formula & symmetry & system & method & remark & result \\
\hline
PbSnTeSe & Pmm2 & ε_[100] = -1.5%, uniaxial & GGA-PBEsol & - & theoretical energy gap 0.00 eV \\
BaSr2GaO4F & I4/mcm & - & GGA-PBEsol & - & volume per atom 14.9 Å^3/atom \\
WSeS & C2/m & - & BEEF-vdW & doubtful: it includes the strain energy of another functional's geometry & ΔE relative to the C2/m ordered structure (65% unlike pairs) 11.64 meV atom⁻¹ \\
RbK3I4 & Cmmm & - & GGA-PBEsol & - & bulk modulus B0 12 GPa \\
KSnAs & P6_3mc & (10-10) plane strained biaxially by +2% & HSE06@PBE & - & theoretical direct band gap 0.642 eV \\
NpPd2Si2 & I4/mmm & - & WC & - & theoretical energy gap 0.00 eV \\
CoPt7Ge4 & Pm & (001) plane strained biaxially by +1% & GGA-PBEsol & - & volume per atom 14.8 Å^3/atom \\
Ga4C3 & R-3m & - & HSE06 & - & theoretical direct band gap 2.138 eV \\